| Formula | Symmetry | System | Theory | Smallest direct quasiparticle gap from G0W0 on top of r2SCAN [eV] | Difference between the direct and fundamental band gaps (G0W0 from r2SCAN) [eV] |
|---|---|---|---|---|---|
| AlO4N | Pnma | - | G₀W₀@r2SCAN | 7.33 | 0.21 |
| K2CsSi2NH4F20 | P2_1 | start: r²SCAN | G₀W₀@r2SCAN | 10.56 | 0.00 |